| compound | space group | functional | remark | result |
|---|---|---|---|---|
| Ti3ScN4 | Cmmm, #65 | r2SCAN | - | density ρ 5.14 g/cc; energy relative to the most stable decomposition products 11 meV atom⁻¹; cohesive energy (E_coh) 6.65 eV per atom; DOS at EF 0.38 per eV per atom |
| VBr3 | R-3 | r2SCAN+rVV10 | the magnetic order is undecided | magnetic moment 0.00 μB/atom |